At the DFT (PBEsol) level, RhPtGe2 (#31) shows a volume of 15 Å³/atom.
According to DFT (PBEsol), ordered Sb2Se1.5Te1.5 (#71) has a volume of 28 Å³/atom.
According to DFT (PBEsol), ordered Ta0.5Nb0.5Pd3 (#187) has a volume of 15 Å³/atom.
At the PET-MAD-S 1.6 (machine-learned potential) level, W2C3 (#44) shows a volume of 12 Å³/atom.
According to r2SCAN meta-GGA, YAgTeSe (#10) has a volume of 27 Å³/atom.
At the HSE03 level, Ti2TaSi6 (#21) shows a volume of 14 Å³/atom.
According to DFT (PBEsol), TlI3 (Pnma) has a volume of 38 Å³/atom.
According to r2SCAN meta-GGA, Cu4Ni2InSn (#74) has a volume of 13 Å³/atom.
At the PET-MAD-S 1.6 (machine-learned potential) level, RhPt2Bi4 (#12) shows a volume of 24 Å³/atom.
According to DFT (PBEsol), Zr3TaAl2C2 (#8) has a volume of 16 Å³/atom.
According to DFT (PBEsol), V2MnOs (P4/mmm) has a volume of 12 Å³/atom.
At the r2SCAN meta-GGA level, GaIn5P3Sb3 (#25) shows a volume of 29 Å³/atom.